First-principles data

| Compound | Space group | Case | Theory | Remark | Result | measured |
|---|---|---|---|---|---|---|
| trigonal Pb₂MnI₆ | P-31m | - | rVV10 | - | softest optical mode frequency at q = 0 (negative if unstable) 12.75 cm^-1 | - |
| monoclinic Ge₃SSe₂ | C2/c | - | DFT (PBEsol) | - | formation energy from the elements -0.2 eV per atom | - |
| In4Al3P6As | R3m | - | HSE12 | - | volume per atom 24 Å^3/atom | - |
| orthorhombic Sc₂HfRu₃Si₃ | Amm2 | - | LAK | - | volume per atom 16 Å^3/atom | - |
| tetragonal titanium orthosilicate | I-4m2 | - | r²SCAN+D3(BJ)-ATM | - | static dielectric constant 14 | Ti0.5Si0.5O2 (alloy): static permittivity 23 (sol-gel film calcined at 600 C, 0.5 kHz to 13 MHz, approximate) |
| orthorhombic Sc₂SSe₂ | Immm | external pressure of 3 GPa | MACE-MPA-0 (machine-learned potential) | - | volume per atom 22 Å^3/atom | - |
| SbO2F | Cc | - | HSE06+D3(BJ) | - | volume per atom 12 Å^3/atom | - |
| ZrPtCuAl | F-43m | - | SOGGA11 | without LO-TO splitting | top zone-centre optical mode 238 cm^-1 | - |
| γ-titanium aluminide | - | under +3.6% shear between [001] and [110] | DFT (r2SCAN) | - | mean nearest-neighbour distance 2.789 angstrom; shortest center-to-vertex distance in the Ti coordination polyhedron 2.789 angstrom; distance from titanium to the furthest atom in its first coordination sphere 2.892 angstrom | - |
| Ta2Sn | P63/mmc | on the lattice of Ta2Al | LDA (VWN) | - | electronic DOS in a window of about ±0.2 eV centered on the Fermi energy 0.742 states/eV per atom | - |
| orthorhombic Mo₃Cr | Immm | +2% biaxial strain parallel to (001) | DFT (r2SCAN) | - | electronic DOS in a window of about ±0.2 eV centered on the Fermi energy 0.635 states/eV per atom; mean magnitude of the group velocity on the Fermi surface 6.241 10⁵ m/s; strain energy 14.49 meV/atom; average in-plane stress (tensile positive) 7.658 GPa | - |
| cubic Ba₂AuP | Fm-3m | - | vdW-DF2 | - | C44 11.54 GPa; Poisson's ratio (Voigt–Reuss–Hill average) 0.288; longitudinal acoustic velocity (polycrystalline average) 3.080 km s⁻¹; vt (polycrystal) 1.681 km s⁻¹; elastic Debye temperature θD 173.0 K | - |
| trigonal Ga₂NAs | P3m1 | +1% biaxial strain parallel to (0001) | DFT (r2SCAN) | - | lattice strain perpendicular to the (0001) planes -0.457 % | - |
| BaCd2AgSi | I4mm | - | r²SCAN+SOC | - | volume per atom 25 Å^3/atom | - |
| tetragonal CeSnO₄ | P4/mmm | -1.5% biaxial strain parallel to (001) | rev-vdW-DF2 | without LO-TO splitting | top zone-centre optical mode 576 cm^-1 | - |
| tetragonal YScIn₂N₄ | P4/mmm | +3.6% biaxial strain parallel to (001) | PET-OMAD-S (machine-learned potential) | - | volume per atom 13 Å^3/atom | - |
| MgZn2CdTe2Se2 | Pm | - | DFT (r2SCAN) | - | volume per atom 28 Å^3/atom | - |
| Rh3Pt | I4/mmm | - | DFT (r2SCAN) | - | formation energy from the elements 0.0 eV per atom | - |
| 15R-silicon carbide | R3m | - | hybrid DFT (HSE06) | without LO-TO splitting | top zone-centre optical mode 960 cm^-1 | highest zone-centre phonon 965 cm⁻¹ (15R, Raman) |
| trigonal GaAl₂As₃ | P3m1 | -2% biaxial strain parallel to (10-10) | DFT (PBEsol) | - | softest optical mode frequency at q = 0 (negative if unstable) 55.02 cm^-1; isotropic average of the lattice thermal conductivity tensor at room temperature 36.93 W/m·K; κL perpendicular to c at room temperature 39.85 W/m·K; lattice thermal conductivity κL along c at room temperature 31.09 W/m·K; directionally averaged lattice thermal conductivity at room temperature without isotope scattering 37.22 W/m·K | - |
| Al3BP3As | Pmm2 | -0.75% biaxial strain in the (001) plane | DFT (PBEsol) | - | calculated bandgap 0.4 eV | - |
| rhombohedral In₃ScO₆ | R-3 | - | DFT (PBEsol) | - | directionally averaged hole effective mass (harmonic mean) 2.115 m₀; G_Hill 60.18 GPa; Hill-averaged Young's modulus 160.5 GPa; C11 253.7 GPa; C12 118.7 GPa | - |
| trigonal Ca₂DyS₃ | P-3m1 | - | DFT (PBEsol) | - | net spin moment 0.7 μB per atom | - |
| tetragonal SNF | P-42₁c | - | rVV10 | without LO-TO splitting | top zone-centre optical mode 1093 cm^-1 | - |